Calculated properties

| crystal | symmetry | method | root-mean-square Fermi velocity [10⁵ m/s] | plasma frequency along a [eV] | plasma frequency along b [eV] | plasma frequency along c [eV] |
|---|---|---|---|---|---|---|
| Ba4O3 | Pm-3m | DFT (r2SCAN) | 4.97 | 2.84 | 2.84 | 2.84 |
| Ca$_2$Rh$_3$In | R-3m | DFT (r2SCAN) | 4.61 | 3.62 | 3.62 | 4.24 |
| Ni$_5$GaAl$_2$ | Cmmm | DFT (r2SCAN) | 3.78 | 4.39 | 3.61 | 3.88 |
| Ca$_4$In$_2$N | I4$_1$/amd | DFT (r2SCAN) | 4.51 | 2.95 | 2.95 | 1.44 |
| Y6C2N | C2/m | DFT (r2SCAN) | 3.31 | 2.26 | 3.08 | 2.12 |
| Sc3RhC4 | C2/m | DFT (r2SCAN) | 3.11 | 2.42 | 1.41 | 2.25 |
| Cs$_3$Hg$_6$Tl | R-3m | DFT (r2SCAN) | 3.25 | 1.56 | 1.56 | 3.16 |
| spinel NiRh$_2$S$_4$ | - | DFT (r2SCAN) | 2.41 | 2.12 | 2.12 | 2.12 |
| Sc3Se2S2 | C2/m | DFT (r2SCAN) | 5.22 | 2.55 | 3.75 | 2.83 |
| HgO | Pm-3m | DFT (r2SCAN) | 2.74 | 2.14 | 2.14 | 2.14 |
| LiNiSn$_2$ | R3m | DFT (r2SCAN) | 9.44 | 5.99 | 5.99 | 5.48 |
| Sc$_4$Ir$_7$Si$_6$ | Im-3m | DFT (r2SCAN) | 3.32 | 2.65 | 2.65 | 2.65 |
| hP16-WB$_3$ | P6$_3$/mmc | DFT (r2SCAN) | 6.79 | 2.53 | 2.53 | 3.50 |
| Ti$_3$C$_2$N | P-3m1 | DFT (r2SCAN) | 6.66 | 5.41 | 5.41 | 4.21 |
| Ti$_4$CN$_3$ | R-3m | DFT (r2SCAN) | 6.37 | 6.54 | 6.54 | 5.54 |
| Ca2PtZn | Amm2 | DFT (r2SCAN) | 5.78 | 5.34 | 3.81 | 3.46 |